With r²SCAN+U, we obtain for MgInCrO4 (space group P4_122, No. 91) (at 300 K) an a-axis κph within one 100 nm crystallite of 7.1 W/m-K, a b-axis lattice thermal conductivity of a single 100 nm grain of 7.1 W/m-K and a lattice thermal conductivity along the c axis within a single 100 nm grain of 7.6 W/m-K.
Calculations on In2CrF6 (space group P-1) (at 300 K) with r²SCAN+U yield an a-axis κph within one 100 nm crystallite of 1.4 W/m-K, a b-axis lattice thermal conductivity of a single 100 nm grain of 1.3 W/m-K and a lattice thermal conductivity along the c axis within a single 100 nm grain of 1.5 W/m-K.
Calculations on ZnFeCrO4 (space group Imma, No. 74) (at 300 K) with r²SCAN+U yield an a-axis κph within one 100 nm crystallite of 10 W/m-K, a b-axis lattice thermal conductivity of a single 100 nm grain of 12 W/m-K and a lattice thermal conductivity along the c axis within a single 100 nm grain of 9.2 W/m-K.
Calculations on CdInAsS (space group R3m) (at 600 K) with r²SCAN+rVV10 yield an a-axis κph within one 100 nm crystallite of 3.0 W/m-K, a b-axis lattice thermal conductivity of a single 100 nm grain of 3.0 W/m-K and a lattice thermal conductivity along the c axis within a single 100 nm grain of 2.6 W/m-K.
Calculations on orthorhombic YFO (at 300 K) with r²SCAN+U yield an a-axis κph within one 100 nm crystallite of 3.8 W/m-K, a b-axis lattice thermal conductivity of a single 100 nm grain of 4.0 W/m-K and a lattice thermal conductivity along the c axis within a single 100 nm grain of 4.0 W/m-K.
Calculations on YO2 (space group P-1, No. 2) (at 300 K) with r²SCAN yield an a-axis κph within one 100 nm crystallite of 4.9 W/m-K, a b-axis lattice thermal conductivity of a single 100 nm grain of 3.5 W/m-K and a lattice thermal conductivity along the c axis within a single 100 nm grain of 3.6 W/m-K.
With r²SCAN, we obtain for AgAlGeS4 (space group I-4) (at 600 K) an a-axis κph within one 100 nm crystallite of 0.80 W/m-K, a b-axis lattice thermal conductivity of a single 100 nm grain of 0.80 W/m-K and a lattice thermal conductivity along the c axis within a single 100 nm grain of 0.92 W/m-K.
Calculations on BiGaAlSe4 (space group P4/nnc, No. 126) (at 600 K) with r²SCAN+rVV10 yield an a-axis κph within one 100 nm crystallite of 0.81 W/m-K, a b-axis lattice thermal conductivity of a single 100 nm grain of 0.81 W/m-K and a lattice thermal conductivity along the c axis within a single 100 nm grain of 1.6 W/m-K.
Calculations on Ag2Cu2O3 (space group I4_1/amd, No. 141) (at 300 K) with r²SCAN yield an a-axis κph within one 100 nm crystallite of 5.0 W/m-K, a b-axis lattice thermal conductivity of a single 100 nm grain of 5.0 W/m-K and a lattice thermal conductivity along the c axis within a single 100 nm grain of 3.5 W/m-K.
With r²SCAN+rVV10, we obtain for K2Sc2SnS6 (space group C2/m, No. 12) (at 300 K) an a-axis κph within one 100 nm crystallite of 2.4 W/m-K, a b-axis lattice thermal conductivity of a single 100 nm grain of 2.3 W/m-K and a lattice thermal conductivity along the c axis within a single 100 nm grain of 1.2 W/m-K.
With r²SCAN, we obtain for In2MoO6 (space group P4_2/mnm, No. 136) (at 300 K) an a-axis κph within one 100 nm crystallite of 6.0 W/m-K, a b-axis lattice thermal conductivity of a single 100 nm grain of 6.0 W/m-K and a lattice thermal conductivity along the c axis within a single 100 nm grain of 5.1 W/m-K.
Calculations on Na3Mg2UTe6 (space group C2/m, No. 12) (at 300 K) with r²SCAN+rVV10 yield an a-axis κph within one 100 nm crystallite of 0.96 W/m-K, a b-axis lattice thermal conductivity of a single 100 nm grain of 0.93 W/m-K and a lattice thermal conductivity along the c axis within a single 100 nm grain of 0.73 W/m-K.
Calculations on CoMn(PO4)2 (space group P2_1/m, No. 11) (at 300 K) with r²SCAN+U yield an a-axis κph within one 100 nm crystallite of 3.8 W/m-K, a b-axis lattice thermal conductivity of a single 100 nm grain of 4.8 W/m-K and a lattice thermal conductivity along the c axis within a single 100 nm grain of 3.5 W/m-K.
Calculations on AgMn2GeTe4 (space group I-42m, No. 121) (at 300 K) with r²SCAN+rVV10 yield an a-axis κph within one 100 nm crystallite of 1.1 W/m-K, a b-axis lattice thermal conductivity of a single 100 nm grain of 1.1 W/m-K and a lattice thermal conductivity along the c axis within a single 100 nm grain of 0.94 W/m-K.
Calculations on Y3RhO6 (space group R-3) (at 300 K) with r²SCAN yield an a-axis κph within one 100 nm crystallite of 7.2 W/m-K, a b-axis lattice thermal conductivity of a single 100 nm grain of 7.2 W/m-K and a lattice thermal conductivity along the c axis within a single 100 nm grain of 4.9 W/m-K.
Calculations on MgIn2N2 (space group R-3m, No. 166) (at 600 K) with r²SCAN yield an a-axis κph within one 100 nm crystallite of 3.7 W/m-K, a b-axis lattice thermal conductivity of a single 100 nm grain of 3.7 W/m-K and a lattice thermal conductivity along the c axis within a single 100 nm grain of 2.4 W/m-K.
With r²SCAN, we obtain for CuBS2 (space group P21) (at 300 K) an a-axis κph within one 100 nm crystallite of 1.3 W/m-K, a b-axis lattice thermal conductivity of a single 100 nm grain of 1.6 W/m-K and a lattice thermal conductivity along the c axis within a single 100 nm grain of 1.6 W/m-K.
Calculations on BaSrF2 (space group R-3m, No. 166) (at 300 K) with r²SCAN (remark: metallic, and in good metals electrons carry most of the heat; the lattice part leaves out scattering by electrons, so may be too high) yield an a-axis κph within one 100 nm crystallite of 2.8 W/m-K, a b-axis lattice thermal conductivity of a single 100 nm grain of 2.8 W/m-K and a lattice thermal conductivity along the c axis within a single 100 nm grain of 2.7 W/m-K.
With r²SCAN+rVV10, we obtain for Bi2In3S7 (space group Cmc2_1, No. 36) (at 300 K) (remark: metallic, and in good metals electrons carry most of the heat; the lattice part leaves out scattering by electrons, so may be too high) an a-axis κph within one 100 nm crystallite of 0.58 W/m-K, a b-axis lattice thermal conductivity of a single 100 nm grain of 0.77 W/m-K and a lattice thermal conductivity along the c axis within a single 100 nm grain of 0.76 W/m-K.
Calculations on SrRuO4 (space group I41/amd) (at 300 K) with r²SCAN yield an a-axis κph within one 100 nm crystallite of 2.0 W/m-K, a b-axis lattice thermal conductivity of a single 100 nm grain of 2.0 W/m-K and a lattice thermal conductivity along the c axis within a single 100 nm grain of 3.1 W/m-K.
With r²SCAN, we obtain for HfSnO4 (space group I-4m2) (at 600 K) an a-axis κph within one 100 nm crystallite of 8.7 W/m-K, a b-axis lattice thermal conductivity of a single 100 nm grain of 8.7 W/m-K and a lattice thermal conductivity along the c axis within a single 100 nm grain of 3.8 W/m-K.
Calculations on defect chalcopyrite manganese selenogallate (at 300 K) with r²SCAN yield an a-axis κph within one 100 nm crystallite of 2.9 W/m-K, a b-axis lattice thermal conductivity of a single 100 nm grain of 2.9 W/m-K and a lattice thermal conductivity along the c axis within a single 100 nm grain of 4.3 W/m-K.
With r²SCAN, we obtain for BaGd2Sc2O7 (space group P42/mnm) (at 600 K) an a-axis κph within one 100 nm crystallite of 1.9 W/m-K, a b-axis lattice thermal conductivity of a single 100 nm grain of 1.9 W/m-K and a lattice thermal conductivity along the c axis within a single 100 nm grain of 1.7 W/m-K.
Calculations on MgCdSeS (space group P3m1, No. 156) (at 300 K) with r²SCAN+rVV10 yield an a-axis κph within one 100 nm crystallite of 6.5 W/m-K, a b-axis lattice thermal conductivity of a single 100 nm grain of 6.5 W/m-K and a lattice thermal conductivity along the c axis within a single 100 nm grain of 3.3 W/m-K.
With r²SCAN, we obtain for Sr2P2TeO9 (space group P-1, No. 2) (at 300 K) an a-axis κph within one 100 nm crystallite of 1.1 W/m-K, a b-axis lattice thermal conductivity of a single 100 nm grain of 1.5 W/m-K and a lattice thermal conductivity along the c axis within a single 100 nm grain of 1.2 W/m-K.
Calculations on Y4TiSi2O9F6 (space group Cmcm, No. 63) (at 300 K) with r²SCAN yield an a-axis κph within one 100 nm crystallite of 3.0 W/m-K, a b-axis lattice thermal conductivity of a single 100 nm grain of 2.8 W/m-K and a lattice thermal conductivity along the c axis within a single 100 nm grain of 3.8 W/m-K.
With r²SCAN+U, we obtain for NiCrF6 (space group R-3, No. 148) (at 600 K) an a-axis κph within one 100 nm crystallite of 3.0 W/m-K, a b-axis lattice thermal conductivity of a single 100 nm grain of 3.0 W/m-K and a lattice thermal conductivity along the c axis within a single 100 nm grain of 3.9 W/m-K.
Calculations on artroeite (PbAl(OH)2F3) (at 300 K) with r²SCAN+rVV10 yield an a-axis κph within one 100 nm crystallite of 2.3 W/m-K, a b-axis lattice thermal conductivity of a single 100 nm grain of 1.5 W/m-K and a lattice thermal conductivity along the c axis within a single 100 nm grain of 2.1 W/m-K.
Calculations on Sm2O3 (space group P-3m1) (at 300 K) with r²SCAN yield an a-axis κph within one 100 nm crystallite of 4.3 W/m-K, a b-axis lattice thermal conductivity of a single 100 nm grain of 4.3 W/m-K and a lattice thermal conductivity along the c axis within a single 100 nm grain of 3.9 W/m-K.
Calculations on LaYS3 (space group P21/m) (at 300 K) with r²SCAN yield an a-axis κph within one 100 nm crystallite of 0.96 W/m-K, a b-axis lattice thermal conductivity of a single 100 nm grain of 2.2 W/m-K and a lattice thermal conductivity along the c axis within a single 100 nm grain of 1.1 W/m-K.
With r²SCAN, we obtain for Ca4Sn3GeN8 (space group R-3m, No. 166) (at 300 K) an a-axis κph within one 100 nm crystallite of 3.4 W/m-K, a b-axis lattice thermal conductivity of a single 100 nm grain of 3.4 W/m-K and a lattice thermal conductivity along the c axis within a single 100 nm grain of 2.2 W/m-K.
With r²SCAN+U, we obtain for FeTi4(PO4)6 (space group P-1, No. 2) (at 300 K) an a-axis κph within one 100 nm crystallite of 1.8 W/m-K, a b-axis lattice thermal conductivity of a single 100 nm grain of 1.8 W/m-K and a lattice thermal conductivity along the c axis within a single 100 nm grain of 1.8 W/m-K.